First-principles data

BaAuZn3 (space group I4mm, #107) | r2SCAN meta-GGA | density of states within about 0.2 eV of the Fermi energy: 0.559 states/eV per atom | orientationally averaged unscreened plasma frequency: 4.551 eV | Drude plasma frequency for light polarized in the basal plane: 4.902 eV | Drude plasma frequency for light polarized along c: 3.751 eV | ρ × λ (directional average): 15.56 10⁻¹⁶ Ω m² | bulk resistivity × MFP, basal plane: 13.13 10⁻¹⁶ Ω m²
Mg2Cd3ZnTe6 (space group P-4m2, #115) | PET-MAD-S 1.6 (machine-learned potential) | min. optical phonon freq. at Γ (imag. as negative): 26.98 1/cm | direction-averaged lattice contribution to the thermal conductivity at 300 K: 5.296 W m-1 K-1 | in-plane (⊥ c) lattice thermal conductivity at 300 K: 5.829 W m-1 K-1 | c-axis component of the lattice thermal conductivity tensor at 300 K: 4.230 W m-1 K-1 | mean κ_lat of the monoisotopic crystal at T = 300 K: 5.424 W m-1 K-1
IrCu2Al3 (space group P-3m1, #164) | PET-MAD-S 1.6 (machine-learned potential) | elastic tensor component C44: 52.13 GPa | Poisson's ratio from the Hill-averaged bulk and shear moduli: 0.310 | longitudinal sound velocity v_l (polycrystalline): 5.228 km/s | v_t (polycrystal): 2.743 km/s | θ_D from the mean sound velocity: 387.6 K
TiVC (space group Cm, #8) | OFR2 | density of states within about 0.2 eV of the Fermi energy: 0.834 states/eV per atom